Compound  Case  Method  Remark  Result
F⁻-mediated splitting of Ti(OH)2F-OTi(OH)3 (TiO2 model cluster) at its Ti–O bond under aqueous conditions  3 added explicit waters, c(etchant) = 1 mol/L, via initial addition of the new group to the metal  ωB97M-V/SMD//B3LYP-D4  this method missed its lab check; includes the metal's uptake of water; the metal may hold too few waters; forms with a further bridge, which can be much lower, were left out  Gibbs energy of the reactant complex relative to the separated reactants (25 °C) 1.1 kJ/mol; Gibbs energy of the first transition state relative to the separated reactants (Ti-F forms, 25 °C) 18.1 kJ/mol; Gibbs energy of the first intermediate relative to the separated reactants (with the bond whole and a new group other than water on the metal, 25 °C) -34.3 kJ/mol; Gibbs energy of the second transition state relative to the separated reactants (H transfer, 25 °C) 7.2 kJ/mol; Gibbs energy of the second intermediate relative to the separated reactants (with the bond whole and a new group other than water on the metal, 25 °C) -10.5 kJ/mol; Gibbs energy of the third transition state relative to the separated reactants (Ti-O breaks, 25 °C) 11.9 kJ/mol
the aqueous oxidation of the Ga-Sb bond of GaCl2(H2O)-SbH2 (a cluster model of GaSb) by Br2  3 further explicit waters, etchant at 1 mol/L, multistep oxidation  PBE0-D3(BJ)/SMD//B3LYP-D4  this method missed its lab check; includes the metal's uptake of water; the metal may hold too few waters  Gibbs energy of the reactant complex relative to the separated reactants (25 °C) -13.0 kJ/mol; Gibbs energy of the first intermediate relative to the separated reactants (with the bond whole and no new group other than water on the metal after the oxidant has split, 25 °C) -158.0 kJ/mol; Gibbs energy of the second intermediate relative to the separated reactants (with the bond whole and no new group other than water on the metal after the oxidant has split, 25 °C) -194.2 kJ/mol; Gibbs energy of the third transition state relative to the separated reactants (Ga-Sb breaks, 25 °C) -180.2 kJ/mol; Gibbs energy of the product complex relative to the separated reactants (25 °C) -241.4 kJ/mol
the aqueous cleavage of the Si-O bond of SiF2-O in the ring SiF2O(SiH2O)3 (a cluster model of SiO2) by OH⁻  3 further explicit waters, etchant at 1 mol/L, associative path  ωB97M-V/C-PCM//B3LYP-D4  this method missed its lab check  Gibbs energy of the reactant complex relative to the separated reactants (25 °C) 25.8 kJ/mol; Gibbs energy of the first transition state relative to the separated reactants (Si-O forms and H transfer, 25 °C) 33.6 kJ/mol; Gibbs energy of the intermediate relative to the separated reactants (adduct, 25 °C) -60.8 kJ/mol; Gibbs energy of the second transition state relative to the separated reactants (Si-O breaks, 25 °C) -1.0 kJ/mol; Gibbs energy of the product complex relative to the separated reactants (25 °C) -52.4 kJ/mol
water-induced Si–Si bond scission in the Si(SiH3)2(OH)-SiH3 cluster model of silicon in aqueous solution  no further explicit waters, etchant at 1 mol/L, direct path with no adduct  DLPNO-CCSD(T)/CBS//B3LYP-D4 plus ωB97M-V/SMD solvation  this method missed its lab check; a structure keeps a stray imaginary mode  Gibbs energy of the reactant complex relative to the separated reactants (25 °C) 8.9 kJ/mol
aqueous-phase scission of the niobium–oxygen bond in NbO(OH)2-ONbO(OH)2 (a molecular model for Nb2O5) by HCl  via initial addition of the incoming ligand to the metal, 1 M etchant as a preformed complex, 3 added explicit waters  ωB97M-V/C-PCM//B3LYP-D4  this method missed its lab check; includes the metal's uptake of water; the metal may hold too few waters; forms with a further bridge, which can be much lower, were left out  Gibbs energy of the reactant complex relative to the separated reactants (25 °C) -66.1 kJ/mol; Gibbs energy of the first transition state relative to the separated reactants (Nb-Cl forms, 25 °C) -26.8 kJ/mol; Gibbs energy of the first intermediate relative to the separated reactants (with the bond whole and a new group other than water on the metal, 25 °C) -87.2 kJ/mol; Gibbs energy of the second transition state relative to the separated reactants (2 H transfers, 25 °C) -19.1 kJ/mol; Gibbs energy of the second intermediate relative to the separated reactants (with the bond whole and a new group other than water on the metal, 25 °C) -51.7 kJ/mol; Gibbs energy of the third transition state relative to the separated reactants (Nb-O breaks, 25 °C) -7.5 kJ/mol
aqueous cleavage of the Si-O bond of Si(CH3)3-OSi(OH)3 (a cluster model of a silylated oxide or low-k film) by H3PO4  1 M etchant, +3 explicit H2O, direct reaction, no adduct formed  ωB97M-V/C-PCM//B3LYP-D4  this method missed its lab check  Gibbs energy of the reactant complex relative to the separated reactants (25 °C) 16.0 kJ/mol; Gibbs energy of the transition state relative to the separated reactants (Si-O forms, Si-O breaks and H transfer, 25 °C) 108.1 kJ/mol; Gibbs energy of the product complex relative to the separated reactants (25 °C) 20.2 kJ/mol
combined attack of HF(aq) and H3O⁺(aq) that cleaves the Si–N bond in silicon nitride modeled as the cluster Si(NH2)2(OH)-NHSiH3  with 3 extra water molecules treated explicitly, 1 mol L⁻¹ preassembled etchant, via an associative pathway  ωB97M-V/SMD//B3LYP-D4  this method missed its lab check  Gibbs energy of the reactant complex relative to the separated reactants (25 °C) -23.1 kJ/mol; Gibbs energy of the first transition state relative to the separated reactants (Si-F forms and H transfer, 25 °C) -14.6 kJ/mol; Gibbs energy of the first intermediate relative to the separated reactants (adduct, 25 °C) -53.3 kJ/mol; Gibbs energy of the second intermediate relative to the separated reactants (adduct, 25 °C) -110.6 kJ/mol; Gibbs energy of the third transition state relative to the separated reactants (Si-O forms, 25 °C) -85.2 kJ/mol; Gibbs energy of the third intermediate relative to the separated reactants (adduct, 25 °C) -98.1 kJ/mol
neutral aqueous hydrolysis of SiH(OH)2–GeH3 (a cluster mimicking SiGe) at the Si–Ge bond  3 additional explicit water molecules, pure water, associative mechanism  PBE0-D3(BJ)/SMD//B3LYP-D4  this method missed its lab check  Gibbs energy of the reactant complex relative to the separated reactants (25 °C) 4.1 kJ/mol; Gibbs energy of the first intermediate relative to the separated reactants (adduct, 25 °C) 53.1 kJ/mol; Gibbs energy of the second transition state relative to the separated reactants (Si-Ge breaks, 25 °C) 77.0 kJ/mol; Gibbs energy of the second intermediate relative to the separated reactants (with the bond broken and a new group on the center, 25 °C) 59.5 kJ/mol; Gibbs energy of the third intermediate relative to the separated reactants (with the bond broken and a new group on the center, 25 °C) 46.6 kJ/mol; Gibbs energy of the product complex relative to the separated reactants (25 °C) -72.7 kJ/mol